First-principles data

When Th₇Ir₃ (space group #186) is calculated with DFT (r2SCAN), the ρλ figure of merit along the worst transport axis is 29.1 ×10⁻¹⁶ Ω m².

When Sc6MgHf (space group P4/mmm) is calculated with DFT (r2SCAN), the ρλ figure of merit along the worst transport axis is 44.0 ×10⁻¹⁶ Ω m² and the current spin polarisation P is -2 %.

When PdZn₃Al₁₂ (space group #123) is calculated with DFT (r2SCAN), the ρλ figure of merit along the worst transport axis is 10.1 ×10⁻¹⁶ Ω m².

When Li₃ZnNb₄O₁₂ (space group #1) is calculated with DFT (r2SCAN), the ρλ figure of merit along the worst transport axis is 44.8 ×10⁻¹⁶ Ω m².

When La₆RhIr (space group #163) is calculated with DFT (r2SCAN), the ρλ figure of merit along the worst transport axis is 35.8 ×10⁻¹⁶ Ω m².

We ran DFT (r2SCAN) on Pa₂ZnSi₃ (space group #187) and found that its ρλ figure of merit along the worst transport axis is 23.9 ×10⁻¹⁶ Ω m².

When CoPt₂Te₆ (space group #12) is calculated with r²SCAN+rVV10, the ρλ figure of merit along the worst transport axis is 53.3 ×10⁻¹⁶ Ω m².

When Ti₃CuN (space group #63) is calculated with DFT (r2SCAN), the ρλ figure of merit along the worst transport axis is 23.2 ×10⁻¹⁶ Ω m².

We ran DFT (r2SCAN) on Ru₂Ir (space group #12) and found that its ρλ figure of merit along the worst transport axis is 6.93 ×10⁻¹⁶ Ω m².

We ran DFT (r2SCAN) on TaFe6Al5 (space group P2/m) and found that its ρλ figure of merit along the worst transport axis is 54.6 ×10⁻¹⁶ Ω m².

We ran DFT (r2SCAN) on CaMg₂Ir (space group #62) and found that its ρλ figure of merit along the worst transport axis is 25.4 ×10⁻¹⁶ Ω m².

We ran DFT (r2SCAN) on Ti₂AuZn₆ (space group #65) and found that its ρλ figure of merit along the worst transport axis is 33.3 ×10⁻¹⁶ Ω m².

We ran DFT (r2SCAN) on V₂RhPd₂Pt (space group #26) and found that its ρλ figure of merit along the worst transport axis is 38.3 ×10⁻¹⁶ Ω m².

We ran DFT (r2SCAN) on TiNi5Zn2 (space group I4/mmm) and found that its ρλ figure of merit along the worst transport axis is 14.1 ×10⁻¹⁶ Ω m².

We ran r²SCAN+rVV10 on Hf₂SbSe₆ (space group #12) and found that its ρλ figure of merit along the worst transport axis is 255 ×10⁻¹⁶ Ω m².

When Ta₁₂P₇ (space group #174) is calculated with DFT (r2SCAN), the ρλ figure of merit along the worst transport axis is 54.5 ×10⁻¹⁶ Ω m².

When TiNiSi-type TbPdAl is calculated with DFT (r2SCAN), the ρλ figure of merit along the worst transport axis is 26.3 ×10⁻¹⁶ Ω m².

We ran DFT (r2SCAN) on Zr₃Si (space group #139) and found that its ρλ figure of merit along the worst transport axis is 16.3 ×10⁻¹⁶ Ω m².

We ran r²SCAN+rVV10 on CaLa₂SnN (space group #123) and found that its ρλ figure of merit along the worst transport axis is 24.4 ×10⁻¹⁶ Ω m².

When Li2Mg3Pt2Ga (space group P-4m2) is calculated with DFT (r2SCAN), the ρλ figure of merit along the worst transport axis is 16.4 ×10⁻¹⁶ Ω m².

When YZr₃Ir₂ (space group #26) is calculated with DFT (r2SCAN), the ρλ figure of merit along the worst transport axis is 25.7 ×10⁻¹⁶ Ω m².

We ran DFT (r2SCAN) on TiPdPt₁₄ (space group #123) and found that its ρλ figure of merit along the worst transport axis is 7.64 ×10⁻¹⁶ Ω m².

We ran DFT (r2SCAN) on FeNi2 (space group C2/m) and found that its ρλ figure of merit along the worst transport axis is 12.8 ×10⁻¹⁶ Ω m² and its current spin polarisation P is 61 %.

We ran DFT (r2SCAN) on SrCa₂RhIn (space group #123) and found that its ρλ figure of merit along the worst transport axis is 32.2 ×10⁻¹⁶ Ω m² and its current spin polarisation P is -11 %.